formula; system; method; remark; result
Nb at the coincidence boundary between Cu (111) and Ru (0001); interface of 13:12 surface cells, lattices rotated 16.1° relative to each other, Ru strain components -2.7% and -2.7%, one Cu atom per 0.72 nm² replaced by the solute at 3.2 Å from the interface; r2SCAN; "not checked against measurements; an idealized interface, with no sites tried inside the Ru"; solute segregation energy, referenced to a substitutional site in bulk Cu (negative values favour segregation) -0.33 eV
Bi-doped Σ7(111) twist grain boundary in fcc Cu; on the Cu site under the strongest compression, 1 solute/1.16 nm²; r2SCAN; this method missed its lab check; solute segregation energy, referenced to a substitutional site in bulk Cu (negative values favour segregation) -0.04 eV
interfacial Mg at coincident Cu(111)/3C-SiC(1̄1̄1̄) (C-terminated); most open Cu site substituted (one solute per 0.72 nm²), 13:9 commensurate cells, misorientation 13.9°, SiC strains -1.4% and -1.4%; r2SCAN; "not checked against measurements; an idealized interface, with no sites tried inside the SiC"; solute segregation energy, referenced to a substitutional site in bulk Cu (negative values favour segregation) -0.04 eV
Pb at the Cu(111)/TiN(111) coincidence interface with N-terminated TiN; most open Cu site substituted (one solute per 0.66 nm²), 4:3 commensurate cells, misorientation 30°, TiN strains -2.4% and -2.4%; r2SCAN; "not checked against measurements; an idealized interface, with no sites tried inside the TiN"; solute segregation energy, referenced to a substitutional site in bulk Cu (negative values favour segregation) 0.12 eV
Mn at the coincidence boundary between Cu (111) and Mo (110); one solute atom per 1.11 nm², with Mo strained 0.3% and -1.7% to fit a 10:8 surface-cell match at 5.3° rotation; RPBE; "not checked against measurements; an idealized interface, with no sites tried inside the Mo"; segregation energy at the most stable site, relative to a substitutional site in bulk Cu (negative = favorable segregation) -0.20 eV
Bi at the coincidence interface of Cu(111) with Al-terminated wurtzite AlN(0001); substituting for Cu 3.2 Å from the interface plane, one solute atom per 0.72 nm², matched at 13:9 surface cells, rotated by 13.9°, AlN strained by -2.2% and -2.2%; r2SCAN; "not checked against measurements; an idealized interface, with no sites tried inside the AlN"; solute segregation energy, referenced to a substitutional site in bulk Cu (negative values favour segregation) -0.25 eV
Fe at the Cu(111)/TaN(0001) coincidence interface with Ta-terminated WC-type TaN; one solute atom per 0.66 nm², with TaN strained -0.6% and -0.6% to fit a 4:3 surface-cell match at 30° rotation; PBEsol; "not checked against measurements; an idealized interface, with no sites tried inside the TaN"; segregation energy at the most stable site, relative to a substitutional site in bulk Cu (negative = favorable segregation) -0.50 eV
atomic silicon at the coherent boundary between (111)-oriented Cu and two-layer h-BN; one solute atom per 0.66 nm², with BN strained 0.7% and 0.7% to fit a 1:1 surface-cell match at 0° rotation; r2SCAN+rVV10; "not checked against measurements; an idealized interface, with no sites tried inside the BN"; segregation energy at the most stable site, relative to a substitutional site in bulk Cu (negative = favorable segregation) -0.41 eV
F at the coincidence-type interphase boundary between (111)-oriented Cu and (0001)-oriented, Ta-terminated trigonal Ta₂N; one solute atom per 0.72 nm², with Ta₂N strained -1.2% and -1.2% to fit a 13:9 surface-cell match at 13.9° rotation; PBEsol; "not checked against measurements; an idealized interface, with no sites tried inside the Ta2N"; segregation energy at the most stable site, relative to a substitutional site in bulk Cu (negative = favorable segregation) -1.14 eV
Sc at the Cu(111)/α-Al₂O₃(0001) coincidence interface with Al-terminated α-Al₂O₃; most open Cu site substituted (one solute per 0.72 nm²), 13:4 commensurate cells, misorientation 13.9°, Al₂O₃ strains -4.2% and -4.2%; r2SCAN; "not checked against measurements; an idealized interface, with no sites tried inside the Al2O3; the cell's two interfaces act on each other across the thin layer; the solute relaxes over 1 Å off that site"; solute segregation energy, referenced to a substitutional site in bulk Cu (negative values favour segregation) -2.35 eV
Rh at the coincidence interface of Cu(111) with bcc Ta(110); substituting on the most open Cu site, one solute atom per 0.78 nm², matched at 14:10 surface cells, rotated by 10.2°, Ta strained by 3.1% and -2.7%; r2SCAN; "not checked against measurements; an idealized interface, with no sites tried inside the Ta"; solute segregation energy, referenced to a substitutional site in bulk Cu (negative values favour segregation) -0.86 eV
Zr at the coincidence interface of Cu(111) with Ti(0001); one solute atom per 0.66 nm², matched at 4:3 surface cells, rotated by 30°, Ti strained by -0.6% and -0.6%; PBEsol; "not checked against measurements; an idealized interface, with no sites tried inside the Ti"; segregation energy at the most stable site, relative to a substitutional site in bulk Cu (negative = favorable segregation) -0.14 eV
sodium at the coincidence-lattice interface of copper (111) with the (0001) face of β-phase Si₃N₄; solute replacing Cu, d = 0.3 Å from the interface plane, solute density 1/0.50 nm⁻², coincidence cell 9:1, twist 0°, ε(Si₃N₄) = -0.3%, -0.3%; r2SCAN; "not checked against measurements; an idealized interface, with no sites tried inside the Si3N4"; solute segregation energy, referenced to a substitutional site in bulk Cu (negative values favour segregation) -1.37 eV